With r²SCAN+rVV10, we obtain for BaAg2Hg2O4 (P4/nbm) a D_calc of 8.40 g cm⁻³, an E_compound − E_competing phases of 25 meV atom⁻¹ and a crystal binding energy relative to isolated atoms of 3.34 eV/atom. Measurements on CoFe2O4 (Fd-3m) find a formation enthalpy of -1089 kJ/mol (298 K). With r²SCAN+U, we obtain for spinel cobalt ferrite (Fd-3m) a heat of formation of -1.6 eV/atom.